According to DFT (PBEsol), Ga12Zr (Fm-3m, No. 225) has a DOS near EF (about ±0.4 eV) of 0.459 states/eV per atom, an elastic tensor component C11 of 56.14 GPa, an elastic tensor component C12 of 58.00 GPa and an elastic tensor component C44 of 35.28 GPa.